| compound | symmetry | functional | ΔHf [eV atom⁻¹] |
|---|---|---|---|
| monoclinic Rb2Rh2NpS6 | C2/m, #12 | r2SCAN | -1.23 |